DFT results

According to PET-OMat-S+D3(BJ) (machine-learned potential), PbHgI4 in P3m1 has a formation energy per atom of -0.7 eV atom⁻¹.
At the RPBE level, FeSn2 in P4/mmm shows a magnetic moment per atom of 0.6 μ_B/atom.